Simulation summary

Calculations on a Si atom (bonded to 4 O at 1.57 to 1.74 Å; 2.3 Å from the defect's centre; 2.3 Å into the amorphous SiO2 from the interface) at interstitial H (charge +1; 1.2 Å into the amorphous SiO2 from the interface) in a stack of SiO2 on Si(110) with HSE06 ΔSCF (remark: atoms' shifts narrowly missed their lab check; one small model of the interface; the frozen core made Si's shifts 12% too large in test molecules) yield a core-level Si 2p binding-energy shift (relative to the same atom without the defect) of 1.42 eV.